DFT results

With MACE-MPA-0 (machine-learned potential), we obtain for a neutral missing oxygen atom in Ba₂LuIrO₆ (space group Fm3̄m, cubic) (relative to the pure elements, supercell of 30 atoms) a formation enthalpy of 3.76 eV.

With DFT (PBEsol), we obtain for neutral antisite silicon on the tellurium sublattice in La₅Si₂Te (space group Fmmm, orthorhombic) (relative to the pure elements, supercell of 32 atoms) a formation enthalpy of 1.37 eV.

Calculations on a neutral missing strontium atom (site 2 of 2) in Sr₃Al₂MoO₉ (space group P3̄m1, trigonal) (relative to the pure elements, supercell of 45 atoms) with DFT (r2SCAN) yield a formation enthalpy of 8.91 eV.

With DFT (PBEsol), we obtain for a neutral Ge-on-Sn antisite (site 2 of 4) in Sn4Ge3Si5 (space group Pmm2) (24-atom cell, from the pure elements) a formation enthalpy of -0.22 eV.

With DFT (r2SCAN), we obtain for a neutral missing nickel atom in Zr₂Pd₃NiAl₂ (space group P3m1, trigonal) (relative to the pure elements, supercell of 32 atoms) a formation enthalpy of 2.01 eV.

Calculations on a neutral carbon interstitial defect in Ta₈Mo (space group I4/mmm, tetragonal) (relative to the pure elements, supercell of 27 atoms) with DFT (PBEsol) (remark: doubtful) yield a formation enthalpy of -0.76 eV.

With DFT (PBEsol), we obtain for a neutral missing carbon atom (5-fold site) in CsNaC₂ (space group Pbcm, orthorhombic) (relative to the pure elements, supercell of 32 atoms) (remark: doubtful: a label or description may not fit the structure that was computed) a formation enthalpy of 3.34 eV.

With rev-vdW-DF2, we obtain for a neutral missing rhodium atom (4-fold site) in AgRh₅Se₈ (space group I4̄m2, tetragonal) (relative to the pure elements, supercell of 28 atoms) (remark: doubtful: it includes the strain energy of another functional's geometry) a formation enthalpy of 0.28 eV.

Calculations on neutral antisite silver on the gold sublattice (10-fold site) in Au₇Ag₂In₂ (space group C2/m, monoclinic) (relative to the pure elements, supercell of 33 atoms) with PET-OMat-S (machine-learned potential) yield a formation enthalpy of 0.23 eV.

Calculations on a neutral missing aluminum atom (site 3 of 3) in Nb₂MoAl₃N₆ (space group P3m1, trigonal) (relative to the pure elements, supercell of 48 atoms) with PET-OMat-S (machine-learned potential) yield a formation enthalpy of 6.16 eV.

With BEEF-vdW, we obtain for neutral antisite gallium on the sodium sublattice (site 1 of 2) in Na₃GaI₄ (space group I4/mmm, tetragonal) (relative to the pure elements, supercell of 32 atoms) (remark: doubtful: it includes the strain energy of another functional's geometry) a formation enthalpy of 1.78 eV.

Calculations on a neutral missing oxygen atom (site 3 of 4) in CdZn₆O₇ (space group C2, monoclinic) (relative to the pure elements, supercell of 28 atoms) with r²SCAN+D4 yield a formation enthalpy of 4.22 eV.

With DFT (PBEsol), we obtain for a neutral missing silicon atom (site 1 of 8) in GeSi₄C₂ (space group Cm, monoclinic) (relative to the pure elements, supercell of 42 atoms) a formation enthalpy of -0.86 eV.

With DFT (PBEsol), we obtain for a neutral Al vacancy in In3AlSb4 (space group Pm) (32-atom cell, from the pure elements) a formation enthalpy of 2.12 eV.

With SevenNet-0 (machine-learned potential), we obtain for neutral antisite sulfur on the selenium sublattice (site 3 of 3) in Pt₃TeS₂Se₃ (space group Cm, monoclinic) (relative to the pure elements, supercell of 27 atoms) (remark: doubtful: it includes the strain energy of another functional's geometry) a formation enthalpy of 0.01 eV.

Calculations on a neutral missing rhenium atom in NiRe₂O₈ (space group P3̄m1, trigonal) (relative to the pure elements, supercell of 33 atoms) with DFT (r2SCAN) (remark: doubtful: it includes the strain energy of another functional's geometry) yield a formation enthalpy of 12.83 eV.

With DFT (PBEsol), we obtain for neutral antisite sulfur on the tellurium sublattice (site 3 of 4) in Cd₆HgS₃Te₄ (space group R3m, rhombohedral) (relative to the pure elements, supercell of 42 atoms) a formation enthalpy of -0.48 eV.

With AM05, we obtain for neutral antisite silicon on the germanium sublattice (site 5 of 11) in Sn₂Ge₁₁Si₃ (space group Pm, monoclinic) (relative to the pure elements, supercell of 32 atoms) (remark: doubtful: it includes the strain energy of another functional's geometry) a formation enthalpy of 0.13 eV.

With r²SCAN+D3(BJ), we obtain for neutral antisite gallium on the indium sublattice (site 3 of 3) in In₅GaSb₆ (space group P2, monoclinic) (relative to the pure elements, supercell of 24 atoms) (remark: doubtful: it includes the strain energy of another functional's geometry) a formation enthalpy of 0.22 eV.

With PET-OMAD-S (machine-learned potential), we obtain for a neutral missing calcium atom in CaPtAuAl₂ (space group P4/nmm, tetragonal) (relative to the pure elements, supercell of 30 atoms) a formation enthalpy of 3.12 eV.

Calculations on a neutral missing magnesium atom (next to 3 Ga and 6 Mg) in BaMg₃Ga₂ (space group P1̄, triclinic) (relative to the pure elements, supercell of 36 atoms) with PET-MAD-S 1.6 (machine-learned potential) yield a formation enthalpy of 1.13 eV.

Calculations on a neutral lithium interstitial defect in Hf₃TiSSe₇ (space group P3m1, trigonal) (relative to the pure elements, supercell of 36 atoms) with r²SCAN+D3(BJ) yield a formation enthalpy of -1.68 eV.

Calculations on a neutral Cu vacancy (next to 2 Au and 10 Cu) in AuCu5 (space group P-62m) (36-atom cell, Cu-rich) with optB88-vdW (remark: doubtful: it includes the strain energy of another functional's geometry) yield a formation enthalpy of 0.56 eV.

Calculations on neutral antisite scandium on the titanium sublattice in ScTiMn₄ (space group F4̄3m, cubic) (relative to the pure elements, supercell of 24 atoms) with DFT (r2SCAN) (remark: doubtful) yield a formation enthalpy of 0.79 eV.

Calculations on a neutral missing zinc atom (site 1 of 3) in CdZn₃S₄ (space group R3m, rhombohedral) (relative to the pure elements, supercell of 32 atoms) with PBEsol+D3(BJ) (remark: doubtful: it includes the strain energy of another functional's geometry) yield a formation enthalpy of 4.17 eV.

Calculations on a neutral missing niobium atom (site 1 of 2) in TaNb₃Mo₄ (space group Pmmm, orthorhombic) (relative to the pure elements, supercell of 32 atoms) with DFT (PBEsol) yield a formation enthalpy of 4.75 eV.

Calculations on neutral antisite platinum on the lanthanum sublattice in La₂Pt₄AuSn₃ (space group P4̄m2, tetragonal) (relative to the pure elements, supercell of 30 atoms) with DFT (r2SCAN) (remark: doubtful: it includes the strain energy of another functional's geometry) yield a formation enthalpy of 3.83 eV.

With MACE-MPA-0 (machine-learned potential), we obtain for a neutral hydrogen interstitial defect in GeSi₅ (space group R3, rhombohedral) (supercell size: 48 atoms, chemical potential limit: Si-rich) a formation enthalpy of 0.97 eV.

Calculations on neutral antisite yttrium on the vanadium sublattice in YVN₂ (space group P6₃/mmc, hexagonal) (relative to the pure elements, supercell of 32 atoms) with DFT (PBEsol) yield a formation enthalpy of 0.71 eV.

With r²SCAN+D3(BJ), we obtain for a neutral oxygen interstitial defect in Ti₄MoSi₃ (space group Cmmm, orthorhombic) (relative to the pure elements, supercell of 32 atoms) a formation enthalpy of -3.55 eV.

With DFT (r2SCAN), we obtain for a neutral missing gold atom (next to 1 Au, 12 Ni and 3 Sc) in ScNi₈Au₃ (space group R3m, rhombohedral) (relative to the pure elements, supercell of 36 atoms) a formation enthalpy of 2.07 eV.

Calculations on a neutral Os interstitial in NbOsSb (space group F-43m) (24-atom cell, from the pure elements) with vdW-DF (remark: doubtful: it includes the strain energy of another functional's geometry) yield a formation enthalpy of 3.79 eV.